We ran r2SCAN on an Ac3Au2Si2(001) slab in No. 71 and found that its surface energy γ is 0.48 J m⁻².
When the (331) surface of Pt2BeAl in Fm-3m is calculated with r2SCAN, the surface energy γ is 1.31 J m⁻².
We ran r2SCAN on a MgTiO2(10-10) slab in No. 194 and found that its surface energy γ is 1.72 J m⁻².
We ran r2SCAN on a Nd2AuSi3(100) slab in No. 44 and found that its surface energy γ is 1.22 J m⁻².
We ran r2SCAN on a Pd3Bi2S2(110) slab in No. 199 (another termination) and found that its surface energy γ is 0.59 J m⁻².
We ran r2SCAN on a K2Pd3Ge(10-11) slab in No. 166 and found that its surface energy γ is 0.44 J m⁻².
When a LiMgPdSn(110) slab in No. 216 is calculated with r2SCAN+rVV10, the surface energy γ is 1.05 J m⁻².
When a Mg2Sn(20-21) slab in No. 189 is calculated with r2SCAN, the surface energy γ is 0.67 J m⁻².
When a Ca2Pt2Cd(101) slab in No. 71 is calculated with r2SCAN, the surface energy γ is 1.01 J m⁻².
When the (211) surface of CsCl-type RuSi in Pm-3m is calculated with r2SCAN, the surface energy γ is 1.99 J m⁻².
When a ThTl3(110) slab in No. 221 is calculated with r2SCAN, the surface energy γ is 0.87 J m⁻².
We ran r2SCAN+rVV10 on the (221) surface of Ti3Pt in Pm-3n and found that its surface energy γ is 2.54 J m⁻².